In experiments on bulk PuRh3 (AuCu3 type, Pm-3m), the band gap is 0 eV (metallic, no gap).
Q: What does rev-vdW-DF2 give for the (111) surface of PuRh3 [Pm-3m] (11.4 Å film)?
A: The theoretical band gap is 0.00 eV.

Task: estimate the HSE06+D3(BJ) result for a freestanding sheet of Hf3S2Se8Ti2 [No. 12] (2-layer) (remark: doubtful: this k-mesh is coarse for a metal).
Answer: ionization potential 5.93 eV

Q: What does PBEsol give for the Cr_{Al} defect (site 2 of 3) in aluminium tetraoxycarbide [No. 36] (site fraction 1/24)?
A: The net spin moment of the cell is 3 μB and the largest spin moment on one atom is 2.372 μB.

Task: estimate the HSE06 result for Al2Nb2Ti3 [No. 166].
Answer: density of states within about 0.2 eV of the Fermi level 0.870 states/eV per atom

Q: What does SevenNet-0+D3(BJ) (machine-learned potential) give for Ba2SnGeO6 [P21]?
A: The energy of formation is -2.30 eV per atom.

Task: estimate the HSE06 result for the Al3RhSc3Si2 (10-10) surface [No. 189] (5.7 Å slab).
Answer: theoretical band gap 0.00 eV

Q: What does SevenNet-0 (machine-learned potential) give for CuMoNi [No. 187]?
A: The bulk modulus is 209 GPa.

Q: What does HSE06 give for AlCu4Ge3Y2 [No. 21]?
A: The density of states within about 0.4 eV of the Fermi level is 0.259 states/eV per atom.

Task: estimate the PBEsol+SOC result for the CoNb (10-10) surface [No. 194] (4.3 Å slab).
Answer: net moment 0.48 μB per atom

Task: estimate the PBEsol result for a (001) film of NbNi3 (about 14 Å thick, with Sb for the outermost Nb).
Answer: work function 4.53 eV

Q: What does HSE06 give for the Cu6Pt5Zn (001) surface [No. 71] (17.1 Å slab)?
A: The theoretical band gap is 0.00 eV.

Task: estimate the r2SCAN+D4 result for a freestanding sheet of ordered Sb2S0.5Te2.5 [No. 8] (2-layer).
Answer: cleavage energy 0.25 J/m²